Calculated properties

Task: estimate the DFT-HSE06 result for Si on a lattice site paired with Mg on a lattice site in C (Fd-3m) (charge +1, spin 1/2, about Cs symmetry, nucleus: C with 3 C at 1.52 to 1.53 Å and 1 Si at 1.82 Å, 4.18 Å from the atom with the most spin) (remark: probably depends on the cell's size).
Answer: principal ¹³C hyperfine value (smallest in size) 9.94 MHz, principal ¹³C hyperfine value (middle in size) 10.1 MHz, principal ¹³C hyperfine value (largest in size) 40.1 MHz and core-polarization part of the isotropic ¹³C hyperfine coupling -11.4 MHz